Computed values

A selenium atom occupying an iodine lattice site (2-fold site) in platinum lead bismuth iodide PtPbBi6I12 (space group R-3) (1 out of 24) was studied in r²SCAN+D3(BJ), where its lattice parameter a equals 15.91 Å, its lattice parameter c equals 11.03 Å, its mean distance between the dopant and its 2 nearest neighbours equals 2.689 Å and its relative change in mean atomic volume equals -1.516 %.

Mo substituting for Au in TiAu2 (space group I4/mmm) (1 in 18) was studied in DFT (r2SCAN), where its lattice parameter a equals 3.421 Å, its lattice parameter c equals 8.621 Å, its mean distance between the dopant and its 10 nearest neighbours equals 2.788 Å and its relative change in mean atomic volume equals -0.331 %.

Within DFT (r2SCAN), a zirconium atom occupying a calcium lattice site in intermetallic Ca2PtZn3Ga4 (space group P-4m2) (1 out of 8) is found to have a lattice parameter a of 4.141 Å, a lattice parameter c of 10.73 Å, a mean distance between the dopant and its 16 nearest neighbours of 3.233 Å and a relative change in mean atomic volume of -2.014 %.

Within DFT (r2SCAN), intermetallic Sr3Ag9In2 (space group C2/m) is found to have a lattice parameter a of 14.97 Å, a unit cell dimension b of 9.696 Å and a lattice parameter c of 4.768 Å.

Within DFT (r2SCAN), the indium copper gallium oxide InCu3Ga4O8 (space group Pmm2) is found to have a lattice parameter a of 2.959 Å, a unit cell dimension b of 11.92 Å and a lattice parameter c of 5.155 Å.

Within hybrid DFT (HSE06), a sodium atom occupying a silicon lattice site in wurtzite-derived BeSiN2 (1 out of 8) is found to have a lattice parameter a of 5.041 Å, a unit cell dimension b of 5.776 Å, a lattice parameter c of 4.710 Å, a mean distance between the dopant and its 4 nearest neighbours of 2.111 Å and a relative change in mean atomic volume of 3.492 %.

Within DFT (r2SCAN), Ga substituting for Si (next to 5 Ni, 2 Pd and 2 Pt) in PtPd2Ni5Si4 (space group Pm) (1 in 8) is found to have a lattice parameter a of 5.675 Å, a unit cell dimension b of 3.666 Å, a lattice parameter c of 7.085 Å, a mean distance between the dopant and its 9 nearest neighbours of 2.507 Å and a relative change in mean atomic volume of 0.223 %.

Ge5Si2C (space group Pm) was studied in DFT (r2SCAN), where its lattice parameter a equals 6.541 Å, its unit cell dimension b equals 3.785 Å and its lattice parameter c equals 6.578 Å.

Within DFT (r2SCAN), an iron atom occupying an indium lattice site in CuAu-ordered InCuS2 (1 out of 8) is found to have a lattice parameter a of 3.906 Å, a lattice parameter c of 5.459 Å, a mean distance between the dopant and its 4 nearest neighbours of 2.309 Å and a relative change in mean atomic volume of -1.858 %.

Within hybrid DFT (HSE06), Te substituting for Se in chalcopyrite AgAlSe2 (space group I-42d) (1 in 16) is found to have a lattice parameter a of 6.038 Å, a lattice parameter c of 11.04 Å, a mean distance between the dopant and its 4 nearest neighbours of 2.677 Å and a relative change in mean atomic volume of 1.413 %.

A cadmium atom occupying an indium lattice site in In2SSe2 (space group I41md) (1 out of 12) was studied in DFT (r2SCAN), where its lattice parameter a equals 7.440 Å, its lattice parameter c equals 12.22 Å, its mean distance between the dopant and its 4 nearest neighbours equals 2.648 Å and its relative change in mean atomic volume equals -0.626 %.

A sulfur atom occupying a bromine lattice site (site 1 of 3) in potassium thallium bromide KTl4Br5 (space group Immm) (1 out of 15) was studied in DFT (r2SCAN), where its lattice parameter a equals 4.645 Å, its unit cell dimension b equals 6.607 Å, its lattice parameter c equals 23.47 Å, its mean distance between the dopant and its 6 nearest neighbours equals 3.054 Å and its relative change in mean atomic volume equals -2.808 %.

A sulfur atom occupying an arsenic lattice site in B2PAs (space group I-42d) (1 out of 10) was studied in DFT (r2SCAN), where its lattice parameter a equals 4.648 Å, its lattice parameter c equals 9.275 Å, its mean distance between the dopant and its 4 nearest neighbours equals 2.025 Å and its relative change in mean atomic volume equals -0.793 %.

Within r²SCAN+D3(BJ), InSiTe3 (space group P-31m) is found to have a lattice parameter a of 7.075 Å and a lattice parameter c of 7.210 Å.

A cadmium atom occupying a bismuth lattice site in bismuth indium oxide BiInO3 (space group Pnma) (1 out of 8) was studied in DFT (r2SCAN), where its lattice parameter a equals 5.971 Å, its unit cell dimension b equals 8.111 Å, its lattice parameter c equals 5.607 Å, its mean distance between the dopant and its 3 nearest neighbours equals 2.238 Å and its relative change in mean atomic volume equals -1.162 %.

Within DFT (r2SCAN), As substituting for Ge (site 8 of 8) in Sn3Ge8Si (space group Cm) (1 in 24) is found to have a lattice parameter a of 15.46 Å, a unit cell dimension b of 4.165 Å, a lattice parameter c of 9.898 Å, a mean distance between the dopant and its 4 nearest neighbours of 2.616 Å and a relative change in mean atomic volume of 0.470 %.